HfO$_{2}$:Zr in the polar orthorhombic phase at 50% cation substitution, the dopants filling adjacent (100) cation planes in turn, stress-free, Hf16Zr16O64 cell by PBEsol (remark: not checked against measurements) → mean optical permittivity 5.33
Pca2_1 Hf$_{0.5}$Zr$_{0.5}$O$_{2}$:(Y,Ga) with 6.25% Y and 6.25% Ga on the cation sublattice and 3.12% charge-compensating V_O on the O sublattice, stress-free, one quasi-random Hf14Zr14Y2Ga2O62 cell by r²SCAN+rVV10 (remark: not checked against measurements) → mean optical permittivity 4.74
ytterbium-doped ZrO$_{2}$ in the polar Pca2_1 phase, Yb on 12.5% of cation sites with compensating V_O on 3.12% of O sites, stress-free, one quasi-random Zr28Yb4O62 cell by HSE06 (remark: not checked against measurements; the polar phase is strongly distorted) → mean optical permittivity 4.53
lanthanum-doped Hf$_{0.5}$Zr$_{0.5}$O$_{2}$ in the polar Pca2_1 phase, La on 18.8% of cation sites with compensating V_O on 4.69% of O sites, stress-free, one quasi-random Hf13Zr13La6O61 cell by LDA (remark: not checked against measurements) → mean optical permittivity 5.19